| formula | space group | system | functional | result | experimental value |
|---|---|---|---|---|---|
| TiW7 | P4/mmm | point defect Hf(Ti), substitution level 1/4 | r²SCAN | lattice constant a 4.485 Å; lattice constant c 6.346 Å; mean distance from the doped site to its 8 nearest neighbours 2.779 Å; change in volume per atom 0.816 % | - |
| Ca5Zn4Ge | P4/mmm | - | r²SCAN | lattice constant a 3.622 Å; lattice constant c 18.39 Å; density 3.680 g/cm³; mean distance to the nearest neighbour 3.139 Å; shortest distance between two atoms 3.135 Å | - |
| ordered Ta0.5Nb0.5P | Pc | point defect S(P) (next to 4 Nb and 2 Ta), dopant: S, 12.5% | r²SCAN | lattice constant a 4.705 Å; lattice constant b 9.410 Å; lattice constant c 6.172 Å; mean distance from the doped site to its 6 nearest neighbours 2.535 Å; change in volume per atom -0.403 % | - |
| PtNiCuAl3 | P3m1 | point defect Ag(Cu), substitution level 1/6 | r²SCAN | lattice constant a 4.208 Å; lattice constant c 5.165 Å; mean distance from the doped site to its 14 nearest neighbours 2.789 Å; change in volume per atom 1.279 % | - |
| anti-ReO3 Cu3N | - | point defect Ag(Cu), substitution level 1/24 | r²SCAN | lattice constant a 3.812 Å; mean distance from the doped site to its 2 nearest neighbours 2.064 Å; change in volume per atom 1.806 % | - |
| Cu2ZnSnS4 | I-42m | point defect W(Cu), substitution level 1/8 | r²SCAN | lattice constant a 5.457 Å; lattice constant c 10.95 Å; mean distance from the doped site to its 4 nearest neighbours 2.288 Å; change in volume per atom 2.824 % | - |
| Na2NbVS4 | P-6m2 | Ti substituting for V, 1 in 4 | r²SCAN | lattice constant a 3.390 Å; lattice constant c 14.01 Å; mean distance from the doped site to its 6 nearest neighbours 2.456 Å; change in volume per atom 1.504 % | - |
| WC-type MoN | P-6m2 | - | r²SCAN | lattice constant a 2.860 Å; lattice constant c 2.843 Å | a = 2.86, c = 2.804 Å (WC type) |